{"compound": "ZrTa2Al", "space_group": "P4mm", "method": "DFT (r2SCAN)", "density of states at the Fermi energy including spin-orbit interaction [per eV per atom]": 0.72, "cohesion energy calculated with SO coupling [eV atom⁻¹]": 6.23}
{"compound": "La3AuZn3", "space_group": "Imm2", "method": "DFT (r2SCAN)", "density of states at the Fermi energy including spin-orbit interaction [per eV per atom]": 0.89}
{"compound": "Y2RhPt3In2", "space_group": "P3m1", "method": "DFT (r2SCAN)", "density of states at the Fermi energy including spin-orbit interaction [per eV per atom]": 0.40}
{"compound": "Ca2AuGa3Al4", "space_group": "P-4m2", "method": "DFT (r2SCAN)", "density of states at the Fermi energy including spin-orbit interaction [per eV per atom]": 0.21}
{"compound": "MnPt8Al2", "space_group": "C2/m", "method": "DFT (r2SCAN)", "density of states at the Fermi energy including spin-orbit interaction [per eV per atom]": 0.63, "cohesion energy calculated with SO coupling [eV atom⁻¹]": 5.29}
{"compound": "KI4", "space_group": "P1", "method": "r2SCAN+rVV10", "density of states at the Fermi energy including spin-orbit interaction [per eV per atom]": 0.16}
{"compound": "AgSn3Te4", "space_group": "I4/mmm", "method": "r2SCAN+rVV10", "density of states at the Fermi energy including spin-orbit interaction [per eV per atom]": 0.40}
{"compound": "Ba2Au4ZnIn3", "space_group": "P-4m2", "method": "DFT (r2SCAN)", "density of states at the Fermi energy including spin-orbit interaction [per eV per atom]": 0.60}